DFT results

| Formula | Symmetry | Case | Theory | Adsorption energy of whole NH3 in r2SCAN [eV] |
|---|---|---|---|---|
| (010) InSc₅ surface | Cmmm, #65 | - | r²SCAN | -1.02 |
| ThZrBi | I4/mmm | (001) surface | r²SCAN | -0.69 |
| MnCo3Ga4 | P4/mmm | (112) surface | r²SCAN | -0.74 |
| HfTi4Bi4 | I4/m | (110) surface | r²SCAN | -1.13 |